Within r²SCAN+U+rVV10, TiCaCl6 (space group P321, trigonal) is found to have a magnetic moment per atom of 0.00 μ_B/atom.
Within r²SCAN+rVV10, Li2Zr2N3 (space group R-3m) is found to have a magnetic moment per atom of 0.00 μ_B/atom.
MgCa4Sr5Te10 (space group R-3m, rhombohedral) was studied in r2SCAN, where its magnetic moment per atom equals 0.00 μ_B/atom.
Mg2SnS4 (space group P2/m) was studied in r²SCAN+rVV10, where its magnetic moment per atom equals 0.00 μ_B/atom.
Within r²SCAN+rVV10, RaPo (space group Fm-3m, cubic) is found to have a magnetic moment per atom of 0.00 μ_B/atom.
Within HSE06, PaTlO3 (space group Pm-3m, cubic) is found to have a magnetic moment per atom of 0.00 μ_B/atom.
Within r2SCAN, Ag3CuMg4Sb4 (space group Cc, monoclinic) is found to have a magnetic moment per atom of 0.00 μ_B/atom.
Sc2NiAl (space group P4/mmm) was studied in r2SCAN, where its magnetic moment per atom equals 0.00 μ_B/atom.